1. MgCdHF<sub>3</sub> in Cmcm, orthorhombic: r2SCAN meta-GGA calculated bandgap energy 4.8 eV
2. In2AsSb in P3m1: WC average volume per atom 32 A^3/atom
3. PtSSe, two-dimensional structure, +1.5% in-plane biaxial strain: BLYP ionization potential 5.7 eV
4. AuGaS<sub>2</sub> in P3m1, trigonal: PBE+D3(BJ) lowest zone-centre optic mode frequency (negative when imaginary) 17.80 cm-1